AuAl5Te8 (space group P-42m), at 600 K by r²SCAN+rVV10 -> Λ_median of heat-carrying phonons 3.7 nm, median group velocity of heat-carrying phonons 1.2 km s⁻¹, median lifetime of heat-carrying phonons 3.3 ps
RbGdW2O8 (space group C2/c), at 300 K by DFT-r2SCAN -> phonon frequency below which 50% of the heat is carried 52 cm^-1, phonon frequency below which 90% of the heat is carried 298 cm^-1
Heusler ScPd2Al by DFT-r2SCAN -> energy below which phonons contribute half of the electrical resistivity at 77 K 7.5 meV
SbF4 (space group P21/c, No. 14) by DFT-HSE06 -> optical dielectric constant 2.35, optical refractive index 1.53, n_max − n_min 0.078, below-bandgap Fresnel reflectance 0.044, electronic dipole polarizability 5.59 Å³ per formula unit